{"compound": "iron diantimonide", "space_group": "I4/mcm, #140", "method": "DFT-HSE06", "DOS near EF (about ±0.2 eV) [states/eV per atom]": 0.336, "electron spin polarization in an energy window around EF [%]": 24.22, "largest local magnetic moment (spin contribution) [μB]": 3.202}
{"compound": "MgZn₃Se₃Te", "space_group": "Cm, #8", "method": "MACE-MPA-0 (machine-learned potential)", "transverse acoustic velocity vT in polycrystalline form [km s⁻¹]": 2.072, "θD from elastic constants [K]": 232.7}